DFT results

When a neutral missing selenium atom (v<sub>Se</sub>) in Hf<sub>6</sub>FeSe<sub>2</sub> (P31m) (pure-element reservoirs, 27-atom supercell) is calculated with SevenNet-l3i5 (machine-learned potential), the defect formation enthalpy ΔH<sub>f</sub> is 3.02 eV.
When TaAs (Cmcm) is calculated with rVV10, the N(E) within ~0.4 eV of E<sub>F</sub> is 0.484 states/eV per atom.
We ran HSE06 hybrid DFT on the (100) face of CaMnSb<sub>2</sub> (P4/nmm) (slab thickness = 4.3 Å) (remark: not the ground state) and found that its N(E) within ~0.2 eV of E<sub>F</sub> is 0.311 states/eV per atom and its max. atomic spin moment m<sub>s</sub> is 4.396 μB.
We ran DFT (PBEsol) on CaNiGe (P4/nmm) and found that its mean atomic volume is 18.7 Å3/atom.
We ran DFT (PBEsol) on a gallium-on-boron substitution (Ga<sub>B</sub>) in Al<sub>6</sub>BAs<sub>7</sub> (R3m) (site fraction 1/4) and found that its substitution energy E<sub>sub</sub> is -2.29 eV.
We ran MS-B86bl on a tantalum-on-hafnium substitution (Ta<sub>Hf</sub>) in MnHfF<sub>6</sub> (R-3) (site fraction 1/4) and found that its cell spin magnetic moment is 21 μB and its max. atomic spin moment m<sub>s</sub> is 4.648 μB.
We ran HSE06 hybrid DFT on the (100) face of La<sub>2</sub>Cr<sub>2</sub>CSi<sub>2</sub> (I4/mmm) (slab thickness = 6.0 Å) (remark: doubtful) and found that its workfunction is 3.07 eV.
We ran TM on a gadolinium-on-lanthanum substitution (Gd<sub>La</sub>) (14-fold site) in La<sub>3</sub>Ir<sub>2</sub> (R-3) (site fraction 1/18) and found that its N(E) within ~0.4 eV of E<sub>F</sub> is 0.793 states/eV per atom, its spin polarization near E<sub>F</sub> is 0.81 %, its cell spin magnetic moment is 7.207 μB and its max. atomic spin moment m<sub>s</sub> is 6.806 μB.
When a neutral missing tin atom (v<sub>Sn</sub>) (next to 6 Se) in SnGe<sub>2</sub>SSe<sub>2</sub> (P3m1) (36 atoms/cell) is calculated with DFT (PBEsol), the calculated maximum bandgap in the neighbourhood of the Fermi energy is 0.332 eV.
We ran DFT (PBEsol) on the (11-20) face of RuCoNi<sub>2</sub> (P-6m2) (slab thickness = 6.4 Å) and found that its workfunction is 4.62 eV.
When Pd<sub>2</sub>AuCu<sub>2</sub> (C2/m) is calculated with PET-MAD-S 1.6 (machine-learned potential), the mean atomic volume is 14.2 Å3/atom.
When VPd<sub>9</sub>Al<sub>2</sub> (P4/mmm) is calculated with rMS-RPBEl, the N(E) within ~0.4 eV of E<sub>F</sub> is 0.627 states/eV per atom.
When Hf<sub>2</sub>TiN<sub>2</sub>O<sub>3</sub> (Amm2) is calculated with MACE-MPA-0+D3(BJ) (machine-learned potential), the formation enthalpy is -2.77 eV per atom.
We ran r2SCAN meta-GGA on a tin-on-gallium substitution (Sn<sub>Ga</sub>) (site 5 of 7) in Ga<sub>7</sub>P<sub>3</sub>As<sub>3</sub>Sb (R3m) (site fraction 1/21) and found that its calculated occupied-unoccupied gap is 0.000 eV.
We ran HSE06 hybrid DFT on a (100) film of InBiS2 (about 12 Å thick (on the ordered crystal's own axes), with Te for the outermost S) and found that its calculated band-gap energy is 0.00 eV.
We ran PBE0 on NaPrO<sub>2</sub> (I4<sub>1</sub>/amd) and found that its total magnetic moment per atom is 0.50 μ_B/atom.
When the (010) face of Bi<sub>2</sub>SSe<sub>2</sub> (Pnma) (slab thickness = 4.1 Å) is calculated with r2SCAN meta-GGA, the γ<sub>surf</sub> is 0.22 J m-2.
We ran DFT (PBEsol) on MoReS<sub>2</sub>Te<sub>2</sub> (Imm2) and found that its N(E) within ~0.4 eV of E<sub>F</sub> is 0.426 states/eV per atom.
When a neutral missing selenium atom (v<sub>Se</sub>) (site 3 of 3) in a sheet of ordered ZrSe<sub>1.5</sub>Te<sub>0.5</sub> (24 atoms/cell) is calculated with vdW-DF-cx (remark: doubtful), the workfunction is 4.80 eV.
We ran r2SCAN meta-GGA on La2Ir4RhGe3 (P-4m2) and found that its N(E) within ~0.4 eV of E<sub>F</sub> is 0.541 states/eV per atom.
When PbSn<sub>5</sub>S<sub>6</sub> (C2/m) is calculated with PET-MAD-S 1.6 (machine-learned potential), the mean atomic volume is 25.1 Å3/atom.
When neutral antisite aluminum on the copper sublattice (Al<sub>Cu</sub>) (site 2 of 3) in Ti<sub>5</sub>Cu<sub>3</sub>Al<sub>2</sub> (P3m1) (40 atoms/cell) is calculated with r2SCAN meta-GGA, the average outward breathing displacement of the defect's nearest neighbours is 0.042 Å and the maximum host-atom displacement Δr<sub>max</sub> is 0.124 Å.
When the (001) face of potassium dioxodithiomolybdate (C2/c) (slab thickness = 12.3 Å) is calculated with vdW-DF2, the ionisation energy is 6.18 eV.
When a silicon-on-indium substitution (Si<sub>In</sub>) (site 2 of 2) in KInBr<sub>3</sub> (P-3) (site fraction 1/8) is calculated with HSE06 hybrid DFT, the substitution energy E<sub>sub</sub> is 2.25 eV.